Computed values

| Formula | Symmetry | System | Functional | Theoretical band-gap energy [eV] |
|---|---|---|---|---|
| monoclinic Ta4NbV3C4 | Pm, no. 6 | - | DFT (LDA) | 0.0 |
| monoclinic Li2As3 | C2/m, no. 12 | - | HSE06@PBE | 1.0 |
| Hf4CN2 | Cccm | - | DFT-PBEsol | 0.0 |
| orthorhombic CoNi2TiAl4 | Pmmm, no. 47 | on the lattice of CoNi2CuAl4 | DFT-PBEsol | 0.0 |